First-principles data

TlPdF3 (Pm-3m, cubic), neutral missing Tl atom, simulation box of 40 atoms
functional: r2SCAN meta-GGA
mean outward shift of the defect site's first shell of neighbours: 0.061 Å
largest shift of a host atom: 0.061 Å

Nb4InGaC2 (P-6m2, hexagonal), neutral Nb self-interstitial, pure-element reservoirs, 32-atom supercell
functional: rev-vdW-DF2
remark: doubtful: it includes the strain energy of another functional's geometry
formation energy: 2.11 eV

RbHS(010) surface (P21/m, monoclinic), t_film = 5.0 Å
functional: HSE06 hybrid DFT
surface energy: 0.17 J/m²

CaRuO3 (P6322, hexagonal)
functional: MACE-MPA-0 (machine-learned potential)
shear modulus (Hill average): 43.74 GPa
Young's modulus (Hill average): 115.5 GPa
elastic constant C11: 150.2 GPa
elastic constant C12: 82.84 GPa
elastic constant C13: 68.23 GPa
elastic constant C33: 241.2 GPa

SrCa3Sn4O12 (Pm, monoclinic), substitutional In on the Sn site (site 2 of 2), 1 in every 8 substituted
functional: DFT (PBEsol)
net spin moment of the cell: 0.923 μB
largest spin moment on one atom: 0.118 μB

NbW, thin (010)-oriented layer, approx. thickness: 11 Å, orientation: {100} (parent cubic basis), substitution: Re for outermost W
functional: DFT (PBEsol)
work function: 4.10 eV

Sr2IrAuIn4 (Amm2, orthorhombic), neutral In-on-Au antisite, simulation box of 32 atoms
functional: optB88-vdW
density of states within about 0.4 eV of the Fermi level: 0.470 states/eV per atom

SrAg6F8 (R-3, rhombohedral), neutral missing Ag atom, pure-element reservoirs, 30-atom supercell
functional: TM
remark: doubtful: it includes the strain energy of another functional's geometry
formation energy: 0.81 eV

Sn2Te5(100) surface (C2/m, monoclinic), t_film = 11.7 Å
functional: HSE06 hybrid DFT
ionization potential: 4.98 eV

LaPtSn2 (P21/m, monoclinic)
functional: optB88-vdW
density of states within about 0.4 eV of the Fermi level: 0.390 states/eV per atom

Cd3Ga2HfO8 (Cm, monoclinic), neutral Hf-on-Cd antisite (site 3 of 3), pure-element reservoirs, 28-atom supercell
functional: DFT (PBEsol)
formation energy: -4.19 eV

LaNiCuSi2 (P4/nmm, tetragonal)
functional: optPBE-vdW
density of states within about 0.2 eV of the Fermi level: 0.400 states/eV per atom